orthorhombic Sn₂AsBr (space group Amm2), ε_[100] = -1.5%, uniaxial
functional: LDA
remark: doubtful
density of states N(E) averaged over approximately EF ± 0.2 eV: 0.179 states/eV per atom

cubic ZnMn (space group Pm3̄m)
functional: optB86b-vdW
density of states N(E) averaged over approximately EF ± 0.2 eV: 0.583 states/eV per atom
avg. Fermi velocity vF: 2.955 10⁵ m/s
near-EF spin polarization: -45.76 %
highest spin moment of any atom: 2.792 μB
measured: Mn0.50Zn0.50 (alloy, β1, CsCl type, Pm-3m): ordered moment = 3.4 μB (for Mn, canted, total Mn moment, neutron diffraction)

cubic SnAuNi₂ (space group Fm3̄m)
functional: rSCAN
density of states N(E) averaged over approximately EF ± 0.2 eV: 0.497 states/eV per atom
avg. Fermi velocity vF: 7.099 10⁵ m/s

monoclinic NiCo₂FeB₄ (space group Pm), ε_[010] = +1%, uniaxial
functional: GGA-PBE
remark: doubtful
density of states N(E) averaged over approximately EF ± 0.2 eV: 0.206 states/eV per atom

tetragonal BiFeSr₂O₆ (space group P4/mmm)
functional: LDA+U
density of states N(E) averaged over approximately EF ± 0.2 eV: 0.087 states/eV per atom
near-EF spin polarization: 40.67 %
highest spin moment of any atom: 4.053 μB

tetragonal Cr₂Cu₂PAs (space group P4mm), applied [110]–[001] shear of +1.8%
functional: GGA-PBEsol
density of states N(E) averaged over approximately EF ± 0.2 eV: 0.485 states/eV per atom
near-EF spin polarization: -0.86 %
highest spin moment of any atom: 2.354 μB
E(ε) − E(0): 0.685 meV/atom
shear stress τ: 0.941 GPa

HfSnSe4 (space group P-4m2)
functional: GGA-PBE
density of states N(E) averaged over approximately EF ± 0.2 eV: 0.215 states/eV per atom

HfWN (space group Cm)
functional: SCAN
density of states N(E) averaged over approximately EF ± 0.2 eV: 0.298 states/eV per atom

cubic HgInLi₂ (space group Fm3̄m), under 2 GPa pressure
functional: GGA-PBEsol
density of states N(E) averaged over approximately EF ± 0.2 eV: 0.276 states/eV per atom
polycrystalline shear modulus in the Voigt-Reuss-Hill approximation: 25.60 GPa
Hill Young's modulus EH: 65.21 GPa
C11: 62.50 GPa
C12: 40.83 GPa
C44: 44.95 GPa

monoclinic Ni₂PtIrSi₄ (space group Pm), (100) biaxial strain, ε = +1%
functional: GGA-PBE
density of states N(E) averaged over approximately EF ± 0.2 eV: 0.294 states/eV per atom
E(ε) − E(0): 2.248 meV/atom
mean biaxial stress (tension positive): 2.700 GPa

trigonal Re₂SSe₂Te (space group P3m1)
functional: r²SCAN
density of states N(E) averaged over approximately EF ± 0.2 eV: 0.582 states/eV per atom
near-EF spin polarization: 41.32 %
highest spin moment of any atom: 0.571 μB

AgIn (space group C2/m), +3% biaxial strain in the (001) plane, other dimensions held
functional: GGA-PBEsol
density of states N(E) averaged over approximately EF ± 0.2 eV: 0.341 states/eV per atom
avg. Fermi velocity vF: 11.60 10⁵ m/s
E(ε) − E(0): 15.36 meV/atom
mean biaxial stress (tension positive): 3.678 GPa

PtCoSi4 (space group P4/mmm)
functional: GGA-PBEsol
density of states N(E) averaged over approximately EF ± 0.2 eV: 0.219 states/eV per atom

palladium (Pd), under 1.5 GPa pressure
functional: r²SCAN
density of states N(E) averaged over approximately EF ± 0.2 eV: 2.055 states/eV per atom
avg. Fermi velocity vF: 2.948 10⁵ m/s
melting point: 1631 K
measured: Pd (Fm-3m) at ambient pressure: melting point = 1550 °C (rounded to nearest 10 C)

fcc Ir (space group Fm-3m)
functional: GGA-PBEsol
density of states N(E) averaged over approximately EF ± 0.2 eV: 0.891 states/eV per atom
avg. Fermi velocity vF: 8.081 10⁵ m/s

Fe4CoPt2Ni (space group Cm), -2.25% biaxial strain in the (001) plane, other dimensions held
functional: GGA-PBEsol
density of states N(E) averaged over approximately EF ± 0.2 eV: 0.914 states/eV per atom
near-EF spin polarization: -18.79 %
highest spin moment of any atom: 2.636 μB
E(ε) − E(0): 20.00 meV/atom
mean biaxial stress (tension positive): -12.11 GPa

HfTa2MoC4 (space group R3m), +3% uniaxial strain along [1-100]
functional: WC
density of states N(E) averaged over approximately EF ± 0.2 eV: 0.337 states/eV per atom

hexagonal AlGaZr₄C₂ (space group P6̄m2)
functional: LDA
density of states N(E) averaged over approximately EF ± 0.2 eV: 0.343 states/eV per atom

orthorhombic VRuO₄ (space group Cmmm)
functional: LDA
density of states N(E) averaged over approximately EF ± 0.2 eV: 0.577 states/eV per atom

W₃NbSe₈, sheet
functional: GGA-PBE
remark: doubtful: the average over energy may be far from the value at the Fermi level itself, and can even change the other way
density of states N(E) averaged over approximately EF ± 0.2 eV: 0.420 states/eV per atom

tetragonal RuZrSr₂O₆ (space group P4/mmm), under 10 GPa pressure
functional: r²SCAN
remark: doubtful
density of states N(E) averaged over approximately EF ± 0.2 eV: 0.179 states/eV per atom
near-EF spin polarization: -90.19 %

A15 V₃Ge
functional: LDA
density of states N(E) averaged over approximately EF ± 0.2 eV: 1.509 states/eV per atom

NaLiNb2Se6 (space group R32)
functional: GGA-PBE
remark: doubtful
density of states N(E) averaged over approximately EF ± 0.2 eV: 0.210 states/eV per atom

trigonal Mo₂Nb₂CAs₃ (space group P3m1)
functional: SCAN
density of states N(E) averaged over approximately EF ± 0.2 eV: 0.396 states/eV per atom